We ran PBE on Si_N in ordered Sc0.5Ga0.5N [#166] (Si doping level: 7.14%) and found that its calculated maximum gap around the Fermi energy is 0.515 eV and its calculated HOMO-LUMO energy gap ΔE_HL is 0.000 eV.

When the AgCo (11-20) surface [#187] (t_film = 6.7 Å) is calculated with PBEsol, the magnetic moment is 0.9 Bohr magnetons per atom.

When a 2D form of BAs [#194] (layer number N = 1) is calculated with r2SCAN+rVV10, the formation energy from the elements is 0.4 eV/atom.

When the AlCo (10-10) surface [#166] (t_film = 3.9 Å) is calculated with PBEsol, the magnetic moment is 0.4 Bohr magnetons per atom.

We ran r²SCAN on RbBiO3 [Pm-3m] and found that its density of states within about 0.4 eV of the Fermi energy is 0.262 states/eV per atom.

We ran PBE on a thin (111)-oriented layer of Bi2Au (approximately 8 Å thick, with Ag on the outermost Bi sites) and found that its density of states within about 0.2 eV of the Fermi energy is 0.462 states/eV per atom.

When neutral V_O in WO3 [#221] (supercell of 32 atoms) is calculated with PBEsol (remark: doubtful: the moment doesn't fit the electron count, so bands are partly filled on this k-mesh), the total magnetization of the cell is 0.659 Bohr magnetons and the maximum local spin moment is 0.129 Bohr magnetons.

We ran PBE on the (11-20) surface of AlTaCSi [R3m] (4.6 Å film) and found that its density of states within about 0.2 eV of the Fermi energy is 0.359 states/eV per atom.